compound	space group	system	lab value	theory	result
ordered Sc0.5In0.5N	P4/mmm	-	-	SevenNet-l3i5 (machine-learned potential)	K_0 177 GPa
ordered AlTe0.25Se0.25S0.5	P3m1	-1.5% uniaxial strain along [1-100]	-	PBE+D3(BJ)	average volume per atom 24.0 Å^3/atom
CuAu-ordered GaSb0.5As0.5	P-4m2	at 4 GPa	GaSb0.5As0.5 (alloy, F-43m) at ambient pressure: band gap 0.81 eV	HSE06	calculated min. direct gap 0.559 eV
manganese iron gallium fluoride (MnFeGa2F10)	C2/m	-	-	MACE-MPA-0 (machine-learned potential)	K_0 85 GPa